Computed values

Crystal & Case & Method & Remark & Vertical level above valence band of 4H-SiC (charge -1 to 0) [eV] & Relaxation energy after the vertical transition (charge -1 to 0) [eV] & Mass-weighted displacement ΔQ between the charge states (0/-1) [amu^½ Å] \\
\hline
Si on C's site near the interface of nitrided SiO2 on the polar faces of 4H-SiC & 0.4 Å into the 4H-SiC from interface 2, the C face, (000-1), of 4H-SiC against nitrided SiO2, at a site bonded to 1 O + 3 Si & DFT-HSE06 & one site in one model; one charge is only metastable; a charge may be bound only by the small cell; this method missed its lab check & 3.19 & 0.46 & 1.1 \\